Simulation summary

[r2SCAN] RuSbO4 (P2_1/c), Ru-99 Moessbauer spectrometry: δIS (Ru, rel. to Ru metal) = -0.56 mm/s, Mössbauer quadrupole coupling of ruthenium = -1.00 mm/s, ruthenium electric field gradient (Vzz) = -12.9 ×10²¹ V/m², electric field gradient asymmetry η at the ruthenium nucleus = 0.51